Calculated properties

Q: What does DFT (r2SCAN) give for BaAgAuZn in R3m, rhombohedral?
A: The EFG tensor eigenvalue Vzz for Au is 26.6 ×10²¹ V/m², the EFG asymmetry (Au) is 0.00, the abs(CQ) for Au is 351 MHz and the highest zero-field quadrupole resonance frequency of the Au nuclei is 176 MHz.

Q: What does DFT (r2SCAN) give for Ti₅NbIr₂ in P4̄m2, tetragonal?
A: The EFG tensor eigenvalue Vzz for Ir is -4.36 ×10²¹ V/m² and the EFG asymmetry (Ir) is 0.02.